{"compound": "4H-SiC", "system": "vacant carbon site paired with a chlorine dopant on a carbon site, 4H polytype, charge state +2, S = 1/2, both on quasi-cubic C sites, approximately C1 symmetry", "method": "DD-PBE0 on HSE06 geometries", "integrated spin density summed over all C sites [electrons]": 0.35, "integrated spin density summed over all Cl sites [electrons]": 0.00, "integrated spin density summed over all Si sites [electrons]": 0.65}
{"compound": "amorphous InGaZnO4", "system": "15 O atoms (those within 4 Å of the defect) at an O vacancy holding one H (charge +1; as H on metal; the missing O was bonded to 1 In, 1 Ga and 1 Zn; nearest metals Ga at 2.0 Å, In at 2.3 Å, Zn at 2.5 Å, Ga at 2.8 Å and Ga at 3.2 Å)", "method": "r2SCAN", "remark": "not checked against measurements; a learned potential made the glass; without the cell's charged background, about 0.2 eV higher per unit of positive charge", "average defect-induced change in the initial-state O 1s binding energy of the same atoms [eV]": 0.17}
{"compound": "gaseous iPr-fmd⁻", "system": "singlet, anion of: the neutral radical of the N,N'-diisopropylformamidinato ligand", "method": "ωB97X-D3(BJ)", "energy of zero-point vibrations [eV]": 5.803}
{"compound": "amorphous SiO2 presenting 1.4 free OH per nm²", "system": "reaction Si* + HCOOH(g) → Si(HCOO)* + H* (on O) at a top Si atom (originally bonded to 4 O), surface area of 1.45 nm² per cell", "method": "rev-vdW-DF2//r2SCAN+rVV10", "remark": "not checked against measurements; one patch of a glass that a learned potential made; the site is in a strained three-membered ring; the surface is metastable, as it has a lower form", "reaction energy for uptake of the ligand [eV]": -1.44}
{"compound": "acetylacetone (enol) adsorbed on Si(111), with one H on each top Si atom", "system": "coverage 0.87 per nm², reacted: C5H9O2 (with H from the surface, on Si)", "method": "rev-vdW-DF2//r2SCAN+rVV10", "remark": "not checked against measurements; other products may be lower", "reactive adsorption energy from the gas (negative if exothermic) [eV]": -0.99}
{"compound": "F substituting for one Ru atom 2.3 Å beneath the stepped Ru(10-15) surface", "method": "BEEF-vdW on rescaled rev-vdW-DF2 geometries", "remark": "the same calculation in rev-vdW-DF2 missed its lab check on pure metals; metastable, as the impurity lies over 1 eV lower away from the site", "F_Ru defect formation energy with chemical potentials fixed by gas-phase HF minus ½ H2 for F and the elemental solid for Ru [eV]": 3.90, "energy of the impurity at this site relative to the same kind of site 3.9 Å deep (negative means more stable here) [eV]": -0.44}
{"compound": "uncovered (111) face of iridium", "system": "surface Ir atom (bonded to 9 Ir, and to W of the adsorbate; 0.1 Å above the adsorbate-free surface's top heavy atom) beside reacted WOCl4 (split into Cl3OW (on Ir) and Cl (on Ir)), coverage 0.98 × 10¹⁴ cm⁻²", "method": "r2SCAN ΔSCF on r2SCAN+rVV10 geometries", "remark": "its lab check passed, but had no case like this; other products may be lower", "iridium 4f7/2 electron binding energy below the Fermi level after calibration against a single experimental peak [eV]": 60.71, "ΔBE(Ir 4f7/2) vs. the substrate peak [eV]": -0.10, "initial-state contribution to the Ir 4f7/2 core-level shift relative to the substrate peak [eV]": -0.27, "final-state component of the Ir 4f7/2 CLS (referenced to the substrate line) [eV]": 0.17}
{"compound": "free-standing (010) slab of polar orthorhombic (Pca21) HfO2 with 6 cation layers", "system": "polar axis along c, under +1.5% biaxial strain, clean surfaces", "method": "r2SCAN+rVV10", "remark": "not checked against measurements; it may have no barrier to the lower form; only metastable", "avg. bond length (cation layer no. 1 from the surface, top/bottom avg.) [Å]": 2.075, "avg. bond length (cation layer no. 2 from the surface, top/bottom avg.) [Å]": 2.139, "avg. bond length (cation layer no. 3 from the surface, top/bottom avg.) [Å]": 2.146}
{"compound": "sublimation Zn2(C10H12NO)2(Et)2(s) → Zn2(C10H12NO)2(Et)2(g) (C10H12NO has SMILES CC(C)N=c1cccccc1[O-])", "system": "molecular solid, P-1, 1 f.u. per primitive cell", "method": "r2SCAN+rVV10//rev-vdW-DF2", "remark": "the same calculation in rev-vdW-DF2 missed its lab check on differences between like compounds", "static sublimation energy without vibrational contributions [kJ/mol]": 191.0, "approximate solid-to-gas enthalpy change at 298 K (static energy change − 2RT) [kJ/mol]": 186.1}
{"compound": "the aqueous cleavage of the Si-Si bond of Si(SiH3)(OH)F-SiH3 (a cluster model of silicon) by HF", "system": "3 further explicit waters, etchant at 1 mol/L, associative path", "method": "LC-ωPBE-D3(BJ)/SMD//B3LYP-D4", "remark": "this method missed its lab check; the change with temperature is unreliable", "log10 of the Eyring rate constant per bond (s⁻¹) at 80 °C and 1 M etchant": -2.0}
{"compound": "SiH(NMe2)3 adsorbed on hydroxylated monoclinic ZrO2(-111), with 4.5 bridging OH per nm²", "system": "0.75 intact molecules per nm²", "method": "HSE06-D3//r2SCAN+rVV10", "remark": "not checked against measurements; a bond of the surface opens", "adsorption energy E_ads (negative = exothermic) [eV]": -1.55}